| Crystal | Space group | Theory | Result |
|---|---|---|---|
| HfBi2 | Pnnm, No. 58 | r2SCAN+rVV10 | elastic tensor component C11 132 GPa; elastic tensor component C12 55.4 GPa; elastic tensor component C13 53.9 GPa; elastic tensor component C22 133 GPa; elastic tensor component C23 59.6 GPa; elastic tensor component C33 115 GPa |
| CrV5O12 | C2, No. 5 | r2SCAN+U | elastic tensor component C44 42.5 GPa; elastic tensor component C55 40.3 GPa; elastic tensor component C66 62.0 GPa; elastic tensor component C15 -8.2 GPa; elastic tensor component C25 -22.8 GPa; elastic tensor component C35 -12.1 GPa |